DFT results

the isolated neutral Zn–Cs diatomic system (state: lowest found, energy reference: free atoms) was studied in scalar-relativistic ωB97M-V (remark: not checked against measurements), where its interaction energy (0.3 Å apart) equals 9809.6 eV, its interaction energy (0.35 Å apart) equals 6615.3 eV, its interaction energy (0.4 Å apart) equals 4646.5 eV, its interaction energy (0.45 Å apart) equals 3268.9 eV, its interaction energy (0.5 Å apart) equals 2347.8 eV and its interaction energy (0.6 Å apart) equals 1307.7 eV.

the isolated neutral Sn–Re diatomic system (state: lowest found, energy reference: free atoms) was studied in scalar-relativistic Hartree-Fock (remark: not checked against measurements), where its interaction energy (0.4 Å apart) equals 8249.0 eV, its interaction energy (0.45 Å apart) equals 5703.1 eV, its interaction energy (0.5 Å apart) equals 4069.4 eV, its interaction energy (0.6 Å apart) equals 2227.0 eV, its interaction energy (0.7 Å apart) equals 1279.0 eV and its interaction energy (0.8 Å apart) equals 753.7 eV.